Calculated properties

[DFT-PBE] monoclinic LaAsTe3 (P21/m, no. 11): formation energy = -0.73 eV atom⁻¹
[MACE-MPA-0 (machine-learned potential)] monoclinic Ta2TiVC4 (P2/m, no. 10): formation energy = -0.69 eV atom⁻¹